Calculated properties

We ran DFT-PBEsol on hexagonal AuCuGa2O4 (P-6m2, hexagonal) (lattice fixed to that of AgCuGa2O4) and found that its calculated energy gap is 0.2 eV.
When RbCdYBr5Cl (P1) is calculated with DFT-r2SCAN, the total (electronic + ionic) dielectric constant is 7.
When trigonal Ba2SeH2 (P-3m1, trigonal) is calculated with DFT (LDA) (remark: without LO-TO splitting), the highest Γ-point phonon frequency is 756 cm^-1.
We ran DFT-PBEsol on monoclinic SnBiF5 (C2/c, monoclinic) and found that its Debye temperature ΘD from the average sound velocity is 171.0 K.
When rhombohedral Cu3Si2 (R-3m, rhombohedral) is calculated with DFT-HSE06, the calculated energy gap is 0.0 eV.
We ran DFT-PBEsol on In2SiGeO7 (Imma) and found that its E_f is -2.0 eV atom⁻¹.
When monoclinic TlGaSSe (C2/m, monoclinic) (-3% axial strain in the [100] direction) is calculated with r2SCAN+rVV10 (remark: without LO-TO splitting), the highest Γ-point phonon frequency is 326 cm^-1.
We ran HSEsol on cubic MnRh2Ga (Fm-3m, cubic) and found that its magnetic moment is 1.2 Bohr magnetons per atom.